First-principles data

amorphous InGaZnO4 generated with a cooling rate of 270 K/ps, Zn atom (with a share of the trapped electrons; neighbours O at 2.01, 2.02 and 2.26 Å; nearest metal Zn at 2.84 Å; 1.58 Å from the defect) at an O vacancy with one H 2.3 Å away (charge -1; as H on metal; the missing O was bonded to 2 In and 2 Zn; the metals nearest to the vacant site are Zn at 1.6 Å, In at 1.8 Å, Zn at 1.9 Å, In at 2.3 Å and Ga at 3.4 Å) by r2SCAN (remark: such values missed their lab check; a learned potential made the glass; it may ionize in a larger cell; metals trap two of the electrons, and in HSE06 such forms are almost never as stable as charge +1; the sign means little, as η is near 1) => ⁶⁷Zn quadrupolar coupling constant C_Q -18.7 MHz, EFG asymmetry parameter η 0.94